Calculated properties

Within rSCAN, NaCl-type gallium telluride (under +6.75% shear between [001] and [110]) is found to have a mean density of states in a window of roughly ±0.2 eV centred on E_F of 0.408 states/eV per atom, an average band velocity magnitude at E_F of 10.81 10⁵ m/s and a τ of 1.871 GPa.
Ag4C2S3O3 (space group Pm) was studied in r2SCAN meta-GGA, where its cell volume per atom equals 18.0 Å3/atom.
Within PET-OMAD-S (machine-learned potential), ScTaP2 (space group R-3m) is found to have a lowest zone-centre optic mode frequency (negative when imaginary) of 146.7 1/cm.
BeZnSn₂As₄ (space group I4̄) was studied in r2SCAN meta-GGA (remark: without LO-TO splitting), where its ω_max(Γ) equals 497 1/cm.